Simulation summary

Within r²SCAN+rVV10, P6_3/mmc TiSe (10-10)/F-43m BAs (100) (remark: this method failed a lab check: work of separation) is found to have a work of separation of 2.95 J/m².

V (110) in contact with zinc blende-structured SiC (110) was studied in r²SCAN+rVV10, where its spacing equals 1.77 Å.

Within r²SCAN+rVV10, P-62m Pd2Si (10-10)/Cmcm TiSi2 (001) is found to have a work of separation of 3.45 J/m², a shortest distance across of 2.28 Å and a contact potential of 0.09 eV.

Al0.0625Ga0.9375As0.0625Sb0.9375/InAs, pseudomorphic on InAs(001) was studied in HSE06 + spin-orbit coupling, where its electron barrier from the first layer into the second equals -0.837 eV, its hole barrier from the first layer into the second equals 0.528 eV, its calculated first layer's gap equals 0.609 eV and its calculated second layer's gap equals 0.300 eV.

the a-HfSiO4–Tl3Hf interface was studied in r²SCAN (remark: a learned potential made the glass), where its work function of the parted electrode equals 3.616 eV and its unrelaxed work of separation equals 0.359 J/m².

Within r²SCAN+rVV10, I4/mcm Ta2Ni(110) on I41/amd ZrSiO4(110) (remark: this method failed a lab check: work of separation) is found to have a work of separation of 2.14 J/m².

I-42d MgSiAs2 (110) deposited on I-42d ZnSnP2 (110) was studied in HSE (remark: this method missed its lab check), where its valence offset (film less substrate) equals -0.23 eV and its conduction offset (film less substrate) equals -0.20 eV.

Within r²SCAN with HSE06 band edges, ScB12 on AlGaN2(10-10) (remark: this method failed its lab check) is found to have an electron barrier of 1.68 eV and a hole barrier of 2.51 eV.